Within DFT-HSE06, HfN (space group No. 194) is found to have a density of states within about 0.4 eV of the Fermi energy of 0.103 states/eV per atom.

A neutral Te vacancy in ZrPtSe2Te2 (space group P-3m1) (24-atom cell) was studied in HISS, where its density of states within about 0.4 eV of the Fermi energy equals 0.252 states/eV per atom.

Va_Ca[0] in Ca2Pt7CuP3 (space group No. 119) (calculated in a cell of 26 atoms) was studied in DFT-HSE06, where its density of states within about 0.4 eV of the Fermi energy equals 0.353 states/eV per atom.

ordered Ga0.8Al0.2P0.2Sb0.8 (space group No. 8) was studied in WC, where its density of states within about 0.4 eV of the Fermi energy equals 0.050 states/eV per atom.